First-principles data

NbZrF6 (Fm-3m)
functional: DFT (r2SCAN)
remark: doubtful: the cells may be in different spin or electronic states, so their differences needn't come from the stated change
wavenumber of the lowest-lying optical phonon at the Brillouin zone centre (negative if imaginary): 71.79 cm^-1

Ru2MnTa (P4/mmm)
functional: DFT (r2SCAN)
wavenumber of the lowest-lying optical phonon at the Brillouin zone centre (negative if imaginary): 128.2 cm^-1

InCu4La (F-43m)
functional: DFT (r2SCAN)
wavenumber of the lowest-lying optical phonon at the Brillouin zone centre (negative if imaginary): 100.8 cm^-1

Y3PtGa3Si2 (P-62m)
functional: SevenNet-0 (machine-learned potential)
wavenumber of the lowest-lying optical phonon at the Brillouin zone centre (negative if imaginary): 51.82 cm^-1